Compound & Functional & Shortest film–substrate distance [Å] & Dipole-induced potential shift at the interface [eV] \\
\hline
P6/mmm SrAg5(0001) on P63/mmc MoS2(0001) & r²SCAN+rVV10 & 3.02 & -0.898 \\